According to HSE06, a (101) film of TaIr (about 11 Å thick ({210} on the underlying cubic axes), with Co for the outermost Ir) has a work function Φ of 4.58 eV.
According to HSE06, rutile MgF2 (P42/mnm) has a G$_{VRH}$ of 54.18 GPa, an isotropic Young's modulus in the Voigt–Reuss–Hill (VRH) scheme of 137.8 GPa, an elastic constant C$_{11}$ of 138.9 GPa, an elastic constant C$_{12}$ of 87.76 GPa, an elastic constant C$_{13}$ of 62.95 GPa and an elastic constant C$_{33}$ of 204.8 GPa. In experiments on MgF2 (P42/mnm), the shear modulus is 54.5 GPa (polycrystal), the Young's modulus is 138 GPa (298 K), the C11 is 137 GPa (tetragonal, single crystal, 298 K), the C12 is 88 GPa (single crystal), the C13 is 61.5 GPa (tetragonal, single crystal, 298 K) and the C33 is 204.7 GPa (sellaite, single crystal).
According to r²SCAN, quaternary Heusler CrFeCoGa (F-43m) (remark: doubtful) has a DOS within ~0.4 eV of E$_{F}$ of 0.480 states/eV per atom, a spin polarization near the Fermi level of 64.94 % and a largest atomic spin magnetic moment of 2.538 μ_B.
At the PBEsol level, Zr$_{4}$TaC$_{4}$ (I4/m, #87) shows a B$_{0}$ of 209 GPa.
At the r²SCAN level, the (100) FrRb$_{2}$TaTe$_{4}$ surface (I-42m, #121) (8.7 Å thick layer) shows an E$_{vac}$ − E$_{VBM}$ of 4.99 eV.
According to r²SCAN, gallium-site zinc ($\mathrm{Zn_{Ga}}$) (site 4 of 5) in InGa$_{5}$PAs$_{5}$ (Pm, #6) (on 1 of 10 sublattice sites) has a cell parameter a of 6.971 Å, a unit-cell parameter b of 4.024 Å, a length of lattice vector c of 9.916 Å, a doped-site bond distance d$_{avg}$, averaged over the 4 nearest neighbours of 2.448 Å and a relative change in mean atomic volume of -0.202 %.
According to SevenNet-l3i5 (machine-learned potential), La$_{2}$YIn$_{3}$Se$_{6}$ (C2/m, #12) has a formation energy from the elements of -1.32 eV per atom.
At the SevenNet-0 (machine-learned potential) level, BaAg2Sb2 (P4/nmm) shows a formation energy from the elements of -0.51 eV per atom.
At the mBEEF level, Y$_{2}$BiO$_{2}$ (I4/mmm, #139) shows a DOS within ~0.4 eV of E$_{F}$ of 0.119 states/eV per atom.
At the PET-OMat-S (machine-learned potential) level, Ag4CuS2 (R-3m) shows a lowest optical phonon frequency at Γ (imaginary shown as negative) of 31.67 cm-1.
According to PBEsol, the (100) surface of SrRhGa3 (I4mm) (6.5 Å film) has a specific surface energy of 1.03 J/m^2.
According to r²SCAN, the (010) MnFe$_{2}$Co$_{8}$Ni surface (Cmm2, #35) (5.2 Å thick layer) has a magnetic moment per atom of 2.11 μB/atom.
According to SOGGA, Al substituting for Si in Zr2Ti2GeSi (P4mm) (1 in 4) has a ΔE$_{sub}$ of 1.91 eV.
According to r²SCAN, the (11-20) surface of InBiTe2 (R3m) (11.0 Å film) has an E$_{vac}$ − E$_{CBM}$ of 3.77 eV.
According to HSE06, the (10-10) La$_{3}$FeAl$_{3}$Si$_{2}$ surface (P-62m, #189) (12.2 Å thick layer) (remark: doubtful: it includes the strain energy of another functional's geometry) has a specific surface energy of 1.06 J/m^2.
According to HSE06, tellurium-site germanium ($\mathrm{Ge_{Te}}$) in NiAs-type magnesium telluride (P6$_{3}$/mmc, #194) (on 1 of 24 sublattice sites) (remark: doubtful) has a largest atomic spin magnetic moment of 0.757 μ_B.
At the r²SCAN level, a neutral hafnium-on-zirconium antisite defect ($\mathrm{Hf_{Zr}}$) (site 2 of 3) in HfZrCN (P3m1, #156) (36-atom supercell) shows an average outward movement of the atoms coordinating the defect site of -0.020 Å and a largest atomic shift in the host crystal of 0.024 Å.
According to WC, the (100) surface of Pb4STe3 (C2/m) (21.8 Å film) (remark: doubtful: it includes the strain energy of another functional's geometry) has a specific surface energy of 0.47 J/m^2.
According to r²SCAN, the (101) Sr$_{2}$PdIn$_{2}$Sn$_{4}$ surface (I4/mmm, #139) (11.4 Å thick layer) has a ⟨d$_{NN}$⟩ of 2.893 Å, a z$_{max}$ − z$_{min}$ of the slab's atomic positions of 8.981 Å and a minimum nearest-neighbour distance of 2.674 Å.
At the MACE-MPA-0 (machine-learned potential) level, silver-site magnesium ($\mathrm{Mg_{Ag}}$) in Au$_{4}$Ag (I4/mmm, #139) (on 1 of 5 sublattice sites) shows a ΔE$_{sub}$ of -1.21 eV.
According to PBEsol, a neutral vacancy on the zirconium sublattice ($\mathrm{V_{Zr}}$) in HfZrNbN$_{3}$ (P-6m2, #187) (48-atom supercell, referenced to the pure elements) has a defect formation enthalpy ΔH$_{f}$ of 3.58 eV.
At the PBEsol level, Ta$_{5}$Rh (Cmmm, #65) shows a formation energy from the elements of -0.20 eV per atom.
At the SevenNet-l3i5 (machine-learned potential) level, Y$_{3}$RhO$_{7}$ (C222$_{1}$, #20) shows a volume per atom of 13.3 Å³/atom.
According to r2SCAN+D4+SOC, BaZnGa (Pnma) (remark: doubtful: it includes the strain energy of another functional's geometry) has a formation energy from the elements of -0.34 eV per atom.